Calculated properties

Within r²SCAN+rVV10, an isolated Cu adatom on strained Mo(110) (in-plane εxx = εyy = −3%) is found to have a distance to the nearest Mo atom (at its lowest site) of 2.51 Å, a height above the clean surface's outermost atom (at its lowest site) of 1.95 Å, a Bader charge (at its lowest site) of -0.23 e and a magnitude of its Hirshfeld spin moment (at its lowest site) of 0.00 μB.